YOs2Si2 (space group I4/mmm); r2SCAN+rVV10; α_sol (flat surface): 47 %; plasmonic FOM (−Re ε/Im ε) at 633 nm: 0.00; reflectance at 633 nm: 41 %; luminous transmittance in daylight (10 nm film): 45 %; absolute reflectance anisotropy between polarizations at 633 nm: 15 points; intermediate-to-maximum principal plasma frequency ratio: 0.80
Li6BeO4 (space group P-43m); r²SCAN; net magnetization: 0.00 μ_B/atom
NiAs-type ScTe (space group P63/mmc); GGA-PBEsol; Allen–Dynes logarithmic average frequency: 13.1 meV; clean-limit London penetration depth: 71 nm; ξ_0 (clean limit): 3250 nm; twice the first moment of the Eliashberg function α²F(ω): 107 meV²; pair-breaking current density in the absence of defects: 1 MA/cm²
strontium calcium magnesium silicide (SrCa2MgSi2) (space group Pmc21); r2SCAN+rVV10; formation energy: -0.52 eV atom⁻¹